Simulation summary

We ran DFT (r2SCAN) on PdAu2Sn4 (space group C2/m) and found that its average Bader volume of Pd is 19.7 Å3, its average Bader volume of Au is 25.0 Å3 and its average Bader volume of Sn is 22.9 Å3. When SnO (space group Pbcm) is calculated with r2SCAN+rVV10, the average Bader volume of Sn is 22.6 Å3 and the average Bader volume of O is 12.9 Å3. When Nb6FeIr (space group Pm-3) is calculated with DFT (r2SCAN), the average Bader volume of Nb is 15.8 Å3, the average Bader volume of Fe is 16.6 Å3 and the average Bader volume of Ir is 23.6 Å3. When MnN2S2 (space group P-1) is calculated with r2SCAN+rVV10, the average Bader volume of Mn is 8.9 Å3, the average Bader volume of N is 17.1 Å3 and the average Bader volume of S is 24.8 Å3.